| crystal | symmetry | theory | remark | result |
|---|---|---|---|---|
| trigonal NbW$_{5}$ | P-3m1 | HSE | without LO-TO splitting | highest Γ-point phonon frequency 267 cm-1 |
| tetragonal BeSeO$_{4}$ | I-4 | DFT-LDA | - | theoretical minimum vertical band gap 4.714 eV |